A neutral H-site vacancy in KRb2TeH (P4/mmm) (40-atom supercell, referenced to the pure elements) was studied in DFT-LDA (remark: doubtful: it includes the strain energy of another functional's geometry), where its energy of formation equals 1.27 eV.
A neutral Se-site vacancy (site 2 of 2) in CrRbSe2 (R3m) (28-atom supercell, referenced to the pure elements) was studied in PET-OMat-S (machine-learned potential), where its energy of formation equals 2.67 eV.
A neutral P antisite on the Ga site (site 4 of 4) in Ga4InP4As (R3m) (30-atom supercell, referenced to the pure elements) was studied in HSE, where its energy of formation equals 3.20 eV.
Within N12, a neutral B interstitial in Ag9Cu (Pmmm) (40-atom cell, Cu-rich) (remark: doubtful: it includes the strain energy of another functional's geometry) is found to have an energy of formation of 1.50 eV.